r²SCAN+rVV10 run on C8H5CoKO5 (#15) finished: volume = 10.7 Å³ per atom
r²SCAN+U run on MnAsO4·H2O (#15) finished: elastic constant (C46) = 0.9 GPa
r²SCAN+U run on Cr1 Cu1 Mn1 O4 (#74) finished: bulk modulus = 177 GPa
hybrid DFT (HSE06) run on Ca3 Cl2 Cu2 O4 (#139) finished: calculated least direct gap = 3.63 eV
DFT (r2SCAN) run on Au1 P1 Sr1 (#194) finished: bulk over shear modulus = 1.69, longitudinal sound speed = 4.10 km/s, transverse sound speed = 2.35 km/s, mean sound speed = 2.61 km/s, Debye temperature = 273 K, minimum lattice thermal conductivity = 0.60 W/(m K)
DFT (r2SCAN) run on Ga2 N1 Ni6 (#123) finished: width of hyperbolic range = 0.00 eV, mean interband ε2 from 800 to 2500 nm = 39
DFT (r2SCAN) run on In1 La2 Rh3 (#166) finished: plasma frequency = 3.40 eV, rms Fermi velocity = 4.68 ×10⁵ m/s, resistivity times mean free path = 21.2 ×10⁻¹⁶ Ω m², lowest plasma frequency = 3.28 eV, highest plasma frequency = 3.63 eV, resistivity times mean free path along best axis = 18.8 ×10⁻¹⁶ Ω m²
r²SCAN + SOC run on C20H32O2Si4 (#2) finished: valence spin splitting = 0.00 meV, valence spin splitting coefficient α = 0.00 eV Å, conduction spin splitting = 0.00 meV, conduction spin splitting coefficient α = 0.00 eV Å
r²SCAN+U run on Co1 O6 U2 (#150) finished: calculated band gap = 2.32 eV
DFT (r2SCAN) run on Ca1 N2 Nb1 (#166) finished: wavelength (dip in reflectance) = 670 nm, reflectance (dip in reflectance) = 18 %
DFT (r2SCAN) run on Na3AsS3 (sodium thioarsenite) (#198) finished: nearest neighbours (As–S) = 2.26 Å, nearest neighbours (Na–S) = 2.83 Å
DFT (r2SCAN) run on Ga1 Ge2 Na5 (#11) finished: elastic constant (C11) = 37.5 GPa, elastic constant (C12) = 6.5 GPa, elastic constant (C13) = 18.4 GPa, elastic constant (C22) = 50.0 GPa, elastic constant (C23) = 3.6 GPa, elastic constant (C33) = 53.3 GPa
DFT (r2SCAN) run on Ac1 Ag1 F8 K2 (#2) finished: distance to the next valence band = 0.10 eV
DFT (r2SCAN) run on Fe1 Hf2 Pd1 (#123) finished: formation energy = -0.35 eV per atom
DFT (r2SCAN) run on Hf1 Ir1 Ni4 (#216) finished: shear modulus = 118 GPa, Young's modulus = 303 GPa, Poisson ratio = 0.29, density = 13.5 g/cm³, hydrostatic bulk modulus = 235 GPa, universal anisotropy index = 0.01
r²SCAN+rVV10 shifted to the HSE06 gap run on Ce2 Rb3 S6 Sc1 (#12) finished: refractive index at long wavelengths = 2.03, electronic permittivity = 4.12, refractive index at 589 nm = 2.09, birefringence at long wavelengths = 0.095, birefringence at 589 nm = 0.115, Abbe number = 20
r²SCAN+rVV10 shifted to the HSE06 gap run on C16H20F12O4 (#2) finished: refractive index at long wavelengths = 1.50, electronic permittivity = 2.24, refractive index at 589 nm = 1.50, birefringence at long wavelengths = 0.033, birefringence at 589 nm = 0.034, Abbe number = 89
r²SCAN+rVV10 shifted to the HSE06 gap run on Ag2 Mg1 P2 S6 (#15) finished: onset of direct absorption at 1 per μm = 3.91 eV, calculated onset above band gap = 0.35 eV, onset of direct absorption at 10 per μm = 4.12 eV, direct absorption at 589 nm = 0.00 per μm, efficiency of an ideal solar cell 0.5 μm thick by direct absorption = 0.2 %
DFT (r2SCAN) run on Al2 Cu3 Pd1 Zr2 (#156) finished: absorption of a small sphere in water (400 to 700 nm) = 12 μm²/μm³, absorption of a small sphere in water (700 to 1350 nm) = 6.0 μm²/μm³
DFT (r2SCAN) run on Fe3B (triiron boride) (#63) finished: volume = 9.9 Å³ per atom
DFT (r2SCAN) run on Sb2 Sc5 Sn2 (#64) finished: elastic constant (C44) = 33.5 GPa, elastic constant (C55) = 45.1 GPa, elastic constant (C66) = 26.1 GPa
DFT (r2SCAN) run on Cu1 Ga3 Ti2 (#69) finished: interband ε2 (0.5 eV) = 48, interband ε2 (0.75 eV) = 39, interband ε2 (1 eV) = 32, interband ε2 (1.25 eV) = 27, interband ε2 (1.5 eV) = 22, interband ε2 (2 eV) = 15
DFT (r2SCAN) run on Bi4 Pd15 V1 (#123) finished: magnetic moment = 0.12 μB per atom
DFT (r2SCAN) run on Ge1 Mg5 Sc6 (#65) finished: field gradient Vzz (Ge) = -2.00 ×10²¹ V/m², field gradient's asymmetry (Ge) = 0.84, quadrupole coupling size (Ge) = 9.49 MHz, highest NQR line (Ge) = 1.49 MHz